Simulation summary

DFT (r2SCAN) run on tetragonal iron trigallide [P42/mnm, No. 136], substitutional copper on the gallium site (3-fold site), substituted fraction x = 1/24 (remark: doubtful) finished: cell length a = 6.166 Å, lattice parameter c = 6.561 Å, avg. dopant–NN distance (3 neighbors) = 2.516 Å, relative change in mean atomic volume = 0.385 %
DFT (r2SCAN) run on CdAs2 [I4122], Au substituting for As, 1 in 16 finished: cell length a = 8.073 Å, lattice parameter c = 4.696 Å, avg. dopant–NN distance (4 neighbors) = 2.675 Å, relative change in mean atomic volume = 0.258 %
HSE12s run on monoclinic Ta2Mn2O7 [C2/m, No. 12], (010) facet, slab thickness = 8.9 Å (remark: not the ground state) finished: maximum local spin moment = 4.638 Bohr magnetons
OFR2 run on tetragonal Y5BSe4 [I4/m, No. 87], neutral boron monovacancy, 40 atoms/cell finished: mean density of states in a window of roughly ±0.4 eV centred on EF = 0.371 states/eV per atom
MACE-MPA-0 (machine-learned potential) run on orthorhombic CoZrMg [Cmcm, No. 63], neutral magnesium-on-cobalt antisite defect, 36-atom supercell, referenced to the pure elements finished: formation energy E_f = 1.3 eV
hybrid DFT (HSE06) run on trigonal Ga2Mo3VC2 [P3m1, No. 156] finished: calculated band gap Eg = 0.0 eV
r²SCAN+D3(BJ)-ATM run on tetragonal ordered In0.75Ga0.25P [I-42m, No. 121], (100) facet, slab thickness = 14.4 Å finished: electron affinity = 4.1 eV
DFT (PBEsol) run on Li3TaO4 [C2/m], neutral O vacancy (next to 5 Li and 1 Ta), 48-atom cell (remark: doubtful: the moment doesn't fit the electron count, so bands are partly filled on this k-mesh) finished: net spin magnetic moment per cell = 0.667 Bohr magnetons, maximum local spin moment = 0.155 Bohr magnetons